| Formula | System | Method | Remark | C 1s XPS binding energy shift from the pristine host (initial-state approximation, one atom 0.9 Å away from the defect center) [eV] | Si 2p XPS binding energy shift from the pristine host (initial-state approximation, one atom 1.4 Å away from the defect center) [eV] | Si 2p XPS binding energy shift from the pristine host (initial-state approximation, one atom 2.3 Å away from the defect center) [eV] | Si 2p XPS binding energy shift from the pristine host (initial-state approximation, one atom 2.4 Å away from the defect center) [eV] | Initial-state contribution to the C 1s XPS binding-energy shift from the pristine crystal, averaged over 2 atoms 2.5 Å from the defect centre [eV] | Si 2p XPS binding energy shift from the pristine host (initial-state approximation, one atom 2.7 Å away from the defect center) [eV] |
|---|---|---|---|---|---|---|---|---|---|
| 4H-carborundum | complex formed by the N interstitial and the O interstitial, 4H, q = -1, C site (4 × Si at 1.88–1.90 Å) | DFT-r2SCAN | such values missed their lab check | 1.32 | -0.50 | -0.74 | -0.73 | -0.97 | -0.44 |